{"formula": "C5H8N2", "sg": "P21/c, no. 14", "xc": "r2SCAN+rVV10 shifted to the HSE06 gap", "n∞": 1.66, "ε∞": 2.75, "index of refraction at 589 nm": 1.68, "long-wavelength birefringence": 0.191, "refractive-index anisotropy at 589 nm": 0.207, "reciprocal dispersive power": 38}
{"formula": "ScZrAu2Ga2", "sg": "P-6m2", "xc": "DFT-r2SCAN", "modulus of rigidity (G) [GPa]": 56.1, "E [GPa]": 146, "Poisson's ratio (μ)": 0.30, "crystal density [g/cc]": 10.1, "K [GPa]": 115, "universal anisotropy": 0.25}
{"formula": "CdIBr2", "sg": "P-1, no. 2", "xc": "r2SCAN+rVV10", "energy above hull (E_hull) [meV/atom]": 60, "cohesive energy per atom [eV atom⁻¹]": 2.16, "crystal density [g/cc]": 4.80, "spin-orbit-corrected formation energy per atom [eV atom⁻¹]": -0.723}
{"formula": "YCrS3 (yttrium chromium sulfide)", "sg": "Pnma, no. 62", "xc": "DFT-r2SCAN", "band gap pressure coefficient [meV/GPa]": 12.6, "calculated hydrostatic deformation potential of the gap (dE_g/dlnV) [eV]": -1.13, "calculated V(∂Eg^dir/∂V) [eV]": -1.13, "fractional change in magnetic moment per fractional change in volume": 0.35, "K [GPa]": 89.6}
{"formula": "KCuPdF6", "sg": "P2", "xc": "DFT-r2SCAN", "net magnetization [μ_B/atom]": 0.0}
{"formula": "Li2ScPuO6 (lithium scandium plutonium oxide)", "sg": "R3, no. 146", "xc": "r2SCAN+U", "avg. Bader vol. (Li) [Å^3]": 3.1, "avg. Bader vol. (Sc) [Å^3]": 8.4, "avg. Bader vol. (Pu) [Å^3]": 12.8, "avg. Bader vol. (O) [Å^3]": 14.1}
{"formula": "intermetallic WCo5Ga4", "sg": "P4/mmm, no. 123", "xc": "DFT-r2SCAN", "fractional change in magnetic moment per fractional change in volume": 3.03, "K [GPa]": 179}
{"formula": "intermetallic Ti2WPd", "sg": "P4/mmm, no. 123", "xc": "DFT-r2SCAN", "real part of the dielectric function at 633 nm": -3.6, "Im(ε) at 633 nm": 32}
{"formula": "NiPdTe6 (nickel palladium telluride)", "sg": "R-3, no. 148", "xc": "r2SCAN+rVV10", "elastic tensor component C15 [GPa]": 2.2}
{"formula": "Mg5Ni6Si (magnesium nickel silicide)", "sg": "Immm, no. 71", "xc": "DFT-r2SCAN", "enthalpy of formation [eV atom⁻¹]": -0.2}
{"formula": "Bi2CoO6 (bismuth cobalt oxide)", "sg": "P321, no. 150", "xc": "r2SCAN+U", "density of states at the Fermi energy [per eV per atom]": 0.34}
{"formula": "BaSrAgGe3 (barium strontium silver germanide)", "sg": "Fmmm, no. 69", "xc": "DFT-r2SCAN", "worst-axis resistivity scaling figure of merit ρ0 × λ [×10⁻¹⁶ Ω m²]": 177}
{"formula": "Ti3FeCu2Al3", "sg": "P-62m", "xc": "DFT-r2SCAN", "enthalpy of formation [eV atom⁻¹]": -0.3}
{"formula": "LaGaGe (lanthanum gallium germanide)", "sg": "P3m1, no. 156", "xc": "DFT-r2SCAN", "worst-axis resistivity scaling figure of merit ρ0 × λ [×10⁻¹⁶ Ω m²]": 68.9}
{"formula": "TiRhPtCu", "sg": "Pmmm", "xc": "DFT-r2SCAN", "unscreened Drude plasma energy [eV]": 2.99, "minimum principal-axis bare plasma energy ħω_p,min [eV]": 2.64, "lowest volume plasmon energy Ep [eV]": 22.54, "solar-weighted absorptance of an optically thick sample [%]": 38, "visible light transmittance of a 10 nm film [%]": 7, "width of the energy range where the principal components of Re ε differ in sign [eV]": 0.00}
{"formula": "Y2VIr4Ge3 (yttrium vanadium iridium germanide)", "sg": "P-4m2, no. 115", "case": "193Ir Mössbauer spectrum", "xc": "DFT-r2SCAN", "mean IS (vs. metallic Ir) [mm/s]": 0.40}